First-principles data

r2SCAN+U gives monoclinic FeSbOF6 (Cc, #9) a max. atomic moment of 3.88 μB, a spontaneous magnetization of 0.00 T and an energy change from FM to the most stable non-FM ordering of -43 meV per magnetic atom.

r2SCAN+U gives monoclinic FeMnCoF6 (Cm, #8) a max. atomic moment of 4.25 μB, a spontaneous magnetization of 0.62 T and an energy change from FM to the most stable non-FM ordering of -12.8 meV per magnetic atom.

r2SCAN+U predicts that tetragonal Mn2Tl2OF5 (I4mm, #107) (remark: the magnetic order is undecided) has a max. atomic moment of 3.81 μB, a spontaneous magnetization of 0.73 T and an energy change from FM to the most stable non-FM ordering of 0.0 meV per magnetic atom.

r2SCAN predicts that cubic InZnSc2 (Fm-3m, #225) (remark: the magnetic order is undecided) has a max. atomic moment of 0.05 μB, a spontaneous magnetization of 0.02 T, an absolute value of the spin polarization at EF of 1 % and an energy change from FM to the most stable non-FM ordering of 0.0 meV per magnetic atom.

r2SCAN predicts that tetragonal CoCaC (P42/mmc, #131) has a max. atomic moment of 1.66 μB, a spontaneous magnetization of 0.00 T, an absolute value of the spin polarization at EF of 0.0 % and an energy change from FM to the most stable non-FM ordering of -131 meV per magnetic atom.

As measured, CoF3 (R-3c) has an ordered moment of 4.4 μB (for Co, 4.2 K). r2SCAN+U predicts that orthorhombic CoF3 (Imma, #74) has a max. atomic moment of 3.13 μB, a spontaneous magnetization of 0.00 T and an energy change from FM to the most stable non-FM ordering of -150 meV per magnetic atom.

PBE gives orthorhombic CrNd2N3 (Immm, #71) (remark: 4f moments left out) a max. atomic moment of 1.57 μB, a spontaneous magnetization of 0.00 T, an absolute value of the spin polarization at EF of 0.0 % and an energy change from FM to the most stable non-FM ordering of -35 meV per magnetic atom.

r2SCAN gives tetragonal AgMn2LiN (P4/mmm, #123) a max. atomic moment of 3.32 μB, a spontaneous magnetization of 0.00 T, an absolute value of the spin polarization at EF of 0.0 % and an energy change from FM to the most stable non-FM ordering of -156.9 meV per magnetic atom.

r2SCAN gives tetragonal Pu2Cs2O7 (I4/mmm, #139) a max. atomic moment of 2.08 μB, a spontaneous magnetization of 0.00 T and an absolute value of the spin polarization at EF of 0.0 %.

r2SCAN+rVV10 predicts that trigonal ScCo2KSe4 (P-3m1, #164) has a max. atomic moment of 2.31 μB, a spontaneous magnetization of 0.00 T and an energy change from FM to the most stable non-FM ordering of -94 meV per magnetic atom.

r2SCAN gives monoclinic Mn2Sr2As2O (P21/m, #11) a max. atomic moment of 3.93 μB, a spontaneous magnetization of 0.00 T and an energy change from FM to the most stable non-FM ordering of -460 meV per magnetic atom.

r2SCAN+rVV10 gives Ti2Fe3Sb2 (R3m) a max. atomic moment of 0.66 μB, a spontaneous magnetization of 0.00 T and an energy change from FM to the most stable non-FM ordering of -84 meV per magnetic atom.

r2SCAN gives orthorhombic TcO2 (Pbcn, #60) a max. atomic moment of 0.60 μB, a spontaneous magnetization of 0.00 T and an energy change from FM to the most stable non-FM ordering of -62 meV per magnetic atom.

PBE predicts that rhombohedral U3P3S (R3c, #161) has a max. atomic moment of 1.86 μB, a spontaneous magnetization of 0.56 T, an absolute value of the spin polarization at EF of 69 % and an energy change from FM to the most stable non-FM ordering of 36 meV per magnetic atom.

r2SCAN+U predicts that monoclinic NiZnLiF6 (Pc, #7) (remark: the magnetic order is undecided) has a max. atomic moment of 0.96 μB, a spontaneous magnetization of 0.00 T and an energy change from FM to the most stable non-FM ordering of 0.0 meV per magnetic atom.

r2SCAN predicts that cubic WMn2N4 (Fd-3m, #227) has a max. atomic moment of 3.34 μB, a spontaneous magnetization of 1.22 T, an absolute value of the spin polarization at EF of 80 % and an energy change from FM to the most stable non-FM ordering of 28.1 meV per magnetic atom.